When polar orthorhombic (Pca21) Hf0.5Zr0.5O2 with In on 12.5% of the cation sites and Nb on 12.5% of the cation sites (stress-free, one quasi-random Hf12Zr12In4Nb4O64 cell, uniform polarization reversal with the polar and spacer layers swapping roles) is calculated with r2SCAN+rVV10 (remark: not checked against measurements), the ΔE between final and initial polarization states, E_final − E_initial, with dopants kept on their original sites is -0.6 meV per formula unit and the spontaneous polarization P_s (half the switched charge along c) is 53.6 μC/cm².
We ran r2SCAN+rVV10 on titanium-doped ZrO2 in the polar Pca2_1 phase, Ti on 6.25% of cation sites ((111) film at 0% biaxial strain, one quasi-random Zr30Ti2O64 cell, uniform polarization reversal with the polar and spacer layers swapping roles) (remark: not checked against measurements) and found that its ΔE between final and initial polarization states, E_final − E_initial, with dopants kept on their original sites is 0.0 meV per formula unit, its spontaneous polarization P_s (half the switched charge along c) is 52.7 μC/cm² and its P_s along the film normal is 30.7 μC/cm².
We ran r²SCAN on polar orthorhombic (Pca21) ZrO2 with Al on 6.25% of the cation sites and Ta on 6.25% of the cation sites (stress-free, one quasi-random Zr28Al2Ta2O64 cell, uniform polarization reversal with the polar and spacer layers swapping roles) (remark: not checked against measurements) and found that its ΔE between final and initial polarization states, E_final − E_initial, with dopants kept on their original sites is 7.3 meV per formula unit and its spontaneous polarization P_s (half the switched charge along c) is 40.0 μC/cm².
When germanium-doped Hf0.5Zr0.5O2 in the polar Pca2_1 phase, Ge on 6.25% of cation sites ((001) film at +1% biaxial strain, one quasi-random Hf15Zr15Ge2O64 cell, uniform polarization reversal through the tetragonal structure) is calculated with GGA-PBEsol (remark: not checked against measurements; the tetragonal structure is distorted), the ΔE between final and initial polarization states, E_final − E_initial, with dopants kept on their original sites is 8.1 meV per formula unit and the spontaneous polarization P_s (half the switched charge along c) is 41.8 μC/cm².
When Zn/Ti co-substituted wurtzite Al0.67Sc0.33N with cation-site fractions of 4.17% Zn and 4.17% Ti (stress-free, one quasi-random Al28Sc16Ti2Zn2N48 cell, uniform polarization reversal through the layered hexagonal structure) is calculated with r2SCAN+rVV10 (remark: not checked against measurements), the ΔE between final and initial polarization states, E_final − E_initial, with dopants kept on their original sites is 7.4 meV per formula unit and the spontaneous polarization P_s (half the switched charge along c) is 108.1 μC/cm².
We ran GGA-PBEsol on polar orthorhombic (Pca21) Hf0.5Zr0.5O2 with Sc on 3.12% of the cation sites and Ta on 3.12% of the cation sites (stress-free, one quasi-random Hf15Zr15ScTaO64 cell, uniform polarization reversal with the polar and spacer layers swapping roles) (remark: not checked against measurements) and found that its ΔE between final and initial polarization states, E_final − E_initial, with dopants kept on their original sites is -0.2 meV per formula unit and its spontaneous polarization P_s (half the switched charge along c) is 54.4 μC/cm².
We ran r²SCAN on polar orthorhombic (Pca21) ZrO2 with Y on 6.25% of the cation sites and Nb on 6.25% of the cation sites (stress-free, one quasi-random Zr28Y2Nb2O64 cell, uniform polarization reversal through the tetragonal structure) (remark: not checked against measurements) and found that its ΔE between final and initial polarization states, E_final − E_initial, with dopants kept on their original sites is -3.1 meV per formula unit and its spontaneous polarization P_s (half the switched charge along c) is 50.8 μC/cm².
When Pca2_1 Hf0.5Zr0.5O2:Sn with 6.25% Sn on the cation sublattice and 1.56% uncompensated O vacancies on the O sublattice (stress-free, one quasi-random Hf15Zr15Sn2O63 cell, uniform polarization reversal with the polar and spacer layers swapping roles) is calculated with r2SCAN+rVV10 (remark: not checked against measurements), the ΔE between final and initial polarization states, E_final − E_initial, with dopants kept on their original sites is 18.9 meV per formula unit and the spontaneous polarization P_s (half the switched charge along c) is 50.2 μC/cm².
We ran LDA on polar orthorhombic (Pca21) Hf0.5Zr0.5O2 with Ga on 12.5% of the cation sites and Nb on 12.5% of the cation sites (stress-free, one quasi-random Hf12Zr12Ga4Nb4O64 cell, uniform polarization reversal with the polar and spacer layers swapping roles) (remark: not checked against measurements) and found that its ΔE between final and initial polarization states, E_final − E_initial, with dopants kept on their original sites is 12.4 meV per formula unit and its spontaneous polarization P_s (half the switched charge along c) is 48.3 μC/cm².
When Mg-doped polar orthorhombic ZrO2 (Pca2₁) with Mg on 3.12% of cation sites and charge-compensating vacancies on 1.56% of O sites ((001) film at +2% biaxial strain, one quasi-random Zr31MgO63 cell, uniform polarization reversal through the tetragonal structure) is calculated with LDA (remark: not checked against measurements; the tetragonal structure is no minimum here, so the path may pass by others), the ΔE between final and initial polarization states, E_final − E_initial, with dopants kept on their original sites is 6.7 meV per formula unit and the spontaneous polarization P_s (half the switched charge along c) is 46.2 μC/cm².
When HfO2, polar orthorhombic Pca21 structure, O sublattice 1.56% vacant with no charge compensation ((001) film at +2% biaxial strain, Hf32O63 cell, uniform polarization reversal through the tetragonal structure) is calculated with r2SCAN+rVV10 (remark: not checked against measurements; the tetragonal structure is no minimum here, so the path may pass by others), the ΔE between final and initial polarization states, E_final − E_initial, with dopants kept on their original sites is 0.0 meV per formula unit and the spontaneous polarization P_s (half the switched charge along c) is 47.7 μC/cm².
We ran LDA on polar orthorhombic (Pca21) Hf0.5Zr0.5O2 with La on 12.5% of the cation sites and Ta on 12.5% of the cation sites (stress-free, one quasi-random Hf12Zr12La4Ta4O64 cell, uniform polarization reversal with the polar and spacer layers swapping roles) (remark: not checked against measurements; the polar phase is strongly distorted) and found that its ΔE between final and initial polarization states, E_final − E_initial, with dopants kept on their original sites is -14.8 meV per formula unit and its spontaneous polarization P_s (half the switched charge along c) is 49.2 μC/cm².
We ran r²SCAN on polar orthorhombic (Pca21) Hf0.5Zr0.5O2 with La on 6.25% of the cation sites and compensating vacancies on 1.56% of the O sites ((111) film at 0% biaxial strain, one quasi-random Hf15Zr15La2O63 cell, uniform polarization reversal with the polar and spacer layers swapping roles) (remark: not checked against measurements) and found that its ΔE between final and initial polarization states, E_final − E_initial, with dopants kept on their original sites is 26.7 meV per formula unit and its spontaneous polarization P_s (half the switched charge along c) is 44.3 μC/cm².
We ran r2SCAN+rVV10 on Ca-doped polar orthorhombic HfO2 (Pca2₁) with Ca on 3.12% of cation sites and charge-compensating vacancies on 1.56% of O sites ((001) film at 0% biaxial strain, one quasi-random Hf31CaO63 cell, uniform polarization reversal with the polar and spacer layers swapping roles) (remark: not checked against measurements) and found that its ΔE between final and initial polarization states, E_final − E_initial, with dopants kept on their original sites is 17.8 meV per formula unit and its spontaneous polarization P_s (half the switched charge along c) is 50.4 μC/cm².
We ran GGA-PBEsol on Ba-doped polar orthorhombic HfO2 (Pca2₁) with Ba on 3.12% of cation sites and charge-compensating vacancies on 1.56% of O sites ((001) film at +1% biaxial strain, one quasi-random Hf31BaO63 cell, uniform polarization reversal through the tetragonal structure) (remark: not checked against measurements; the tetragonal structure is no minimum here, so the path may pass by others) and found that its ΔE between final and initial polarization states, E_final − E_initial, with dopants kept on their original sites is 41.4 meV per formula unit and its spontaneous polarization P_s (half the switched charge along c) is 45.9 μC/cm².
We ran r²SCAN on Ce-doped Pca21 HfO2, 12.5% of cation sites, with (010)-layered dopants occupying adjacent cation planes in sequence (stress-free, Hf28Ce4O64 cell, uniform polarization reversal with the polar and spacer layers swapping roles) (remark: not checked against measurements) and found that its ΔE between final and initial polarization states, E_final − E_initial, with dopants kept on their original sites is 0.0 meV per formula unit and its spontaneous polarization P_s (half the switched charge along c) is 46.1 μC/cm².
When polar orthorhombic (Pca21) Hf0.5Zr0.5O2 with Al on 6.25% of the cation sites, compensating vacancies on 1.56% of the O sites and uncompensated vacancies on 3.12% of the O sites (stress-free, one quasi-random Hf15Zr15Al2O61 cell, uniform polarization reversal with the polar and spacer layers swapping roles) is calculated with r2SCAN+rVV10 (remark: not checked against measurements; an electronic state is unsure), the ΔE between final and initial polarization states, E_final − E_initial, with dopants kept on their original sites is 51.7 meV per formula unit and the spontaneous polarization P_s (half the switched charge along c) is 45.3 μC/cm².
We ran LDA on polar orthorhombic (Pca21) HfO2 with Ta on 12.5% of the cation sites and N on 6.25% of the anion sites (stress-free, one quasi-random Hf28Ta4O60N4 cell, uniform polarization reversal with the polar and spacer layers swapping roles) (remark: not checked against measurements) and found that its ΔE between final and initial polarization states, E_final − E_initial, with dopants kept on their original sites is 42.3 meV per formula unit and its spontaneous polarization P_s (half the switched charge along c) is 59.9 μC/cm².
We ran r2SCAN+rVV10 on polar orthorhombic (Pca2_1) ZrO2, Si on 6.25% of cation sites, dopants filling adjacent cation planes in turn, planes normal to the polar phase's c axis (stress-free, Zr30Si2O64 cell, uniform polarization reversal through the tetragonal structure) (remark: not checked against measurements) and found that its ΔE between final and initial polarization states, E_final − E_initial, with dopants kept on their original sites is -19.8 meV per formula unit and its spontaneous polarization P_s (half the switched charge along c) is 44.6 μC/cm².
We ran GGA-PBEsol on polar orthorhombic (Pca21) Hf0.5Zr0.5O2 with Ti on 6.25% of the cation sites ((111) film at 0% biaxial strain, one quasi-random Hf15Zr15Ti2O64 cell, uniform polarization reversal with the polar and spacer layers swapping roles) (remark: not checked against measurements) and found that its ΔE between final and initial polarization states, E_final − E_initial, with dopants kept on their original sites is -0.1 meV per formula unit and its spontaneous polarization P_s (half the switched charge along c) is 54.3 μC/cm².
When tellurium-doped Hf0.5Zr0.5O2 in the polar Pca2_1 phase, Te on 6.25% of cation sites (stress-free, one quasi-random Hf15Zr15Te2O64 cell, uniform polarization reversal with the polar and spacer layers swapping roles) is calculated with LDA (remark: not checked against measurements), the ΔE between final and initial polarization states, E_final − E_initial, with dopants kept on their original sites is 0.0 meV per formula unit and the spontaneous polarization P_s (half the switched charge along c) is 52.5 μC/cm².
When ZrO2, polar orthorhombic Pca21 structure, O sublattice 6.25% vacant with no charge compensation (stress-free, Zr32O60 cell, uniform polarization reversal through the tetragonal structure) is calculated with r2SCAN+rVV10 (remark: not checked against measurements), the ΔE between final and initial polarization states, E_final − E_initial, with dopants kept on their original sites is 0.3 meV per formula unit and the spontaneous polarization P_s (half the switched charge along c) is 57.8 μC/cm².
We ran LDA on cerium-doped Hf0.5Zr0.5O2 in the polar Pca2_1 phase, Ce on 6.25% of cation sites ((111) film at +1% biaxial strain, one quasi-random Hf15Zr15Ce2O64 cell, uniform polarization reversal with the polar and spacer layers swapping roles) (remark: not checked against measurements) and found that its ΔE between final and initial polarization states, E_final − E_initial, with dopants kept on their original sites is 0.1 meV per formula unit and its spontaneous polarization P_s (half the switched charge along c) is 51.6 μC/cm².
We ran r²SCAN on polar orthorhombic (Pca21) ZrO2 with Al on 3.12% of the cation sites and Ta on 3.12% of the cation sites (stress-free, one quasi-random Zr30AlTaO64 cell, uniform polarization reversal with the polar and spacer layers swapping roles) (remark: not checked against measurements) and found that its ΔE between final and initial polarization states, E_final − E_initial, with dopants kept on their original sites is -2.2 meV per formula unit and its spontaneous polarization P_s (half the switched charge along c) is 48.1 μC/cm².